1. mitrofanovite Pt$_3$Te$_4$ (R$\bar{3}$m, No. 166), Al atom occupying a Pt lattice site (Al$_\text{Pt}$) (next to 3 Pt and 3 Te), substitution level 1/12: DFT (r2SCAN) lattice parameter a 4.026 Å, c-axis length 36.78 Å, average distance from the impurity site to the 6 nearest atoms 2.693 Å, atomic volume change ΔΩ/Ω$_0$ 0.403 %
2. Ti$_2$V$_2$C$_3$N (R$\bar{3}$m, No. 166), Fe atom occupying a vanadium lattice site (Fe$_\text{V}$), substitution level 1/8: DFT (r2SCAN) DOS within ~0.4 eV of E$_F$ 0.376 states/eV per atom